DFT results

r2SCAN+U run on KCoAsO4 in R-3 finished: bulk over shear modulus = 2.32, longitudinal sound speed = 5.32 km/s, transverse sound speed = 2.78 km/s, mean sound speed = 3.11 km/s, Debye temperature = 375 K, minimum lattice thermal conductivity = 0.99 W/(m K)
r2SCAN meta-GGA run on Mg3RuPd2Ga3 in No. 189 finished: colour CIELAB (L*) = 80, colour CIELAB (a*) = 1, colour CIELAB (b*) = 2, colour CIELAB (C*) = 2
r2SCAN meta-GGA run on TlAlSn2F8 in No. 2 finished: field gradient Vzz (Sn) = -17.1 ×10²¹ V/m², field gradient's asymmetry (Sn) = 0.16
r2SCAN meta-GGA run on gamma-Ga in Cmcm finished: states at the Fermi level per eV per atom of its element (Ga 4s) = 0.065, states at the Fermi level per eV per atom of its element (Ga 4p) = 0.22
r2SCAN meta-GGA run on SrZnOS in Cmc21 finished: mean Bader basin volume (Sr) = 18.3 Å³, mean Bader basin volume (Zn) = 12.6 Å³, mean Bader basin volume (O) = 16.2 Å³, mean Bader basin volume (S) = 30.9 Å³
r2SCAN meta-GGA run on Ti2Ga2Al in No. 36 finished: plasma frequency = 2.70 eV, rms Fermi velocity = 2.80 ×10⁵ m/s, resistivity times mean free path = 20.7 ×10⁻¹⁶ Ω m², lowest plasma frequency = 2.28 eV, highest plasma frequency = 3.10 eV, resistivity times mean free path along best axis = 16.3 ×10⁻¹⁶ Ω m²
r2SCAN meta-GGA run on Mg4In2Ga3 in No. 12 finished: width of hyperbolic range = 0.00 eV, mean interband ε2 from 800 to 2500 nm = 75
r2SCAN meta-GGA run on YScMo2C3 in No. 8 finished: states at the Fermi level = 0.32 per eV per atom